Computed values

| Formula | Symmetry | Method | Remark | Magnetization M [μB per atom] |
|---|---|---|---|---|
| LiInGeS4 | I-4, #82 | r2SCAN+rVV10 | - | 0.00 |
| Li2US3 | C2/m | DFT (r2SCAN) | the magnetic order is undecided | 0.33 |
| Hg3Ga | Pm-3m | DFT (r2SCAN) | - | 0.00 |
| K2LiOCl | P4/mmm | r2SCAN+rVV10 | - | 0.00 |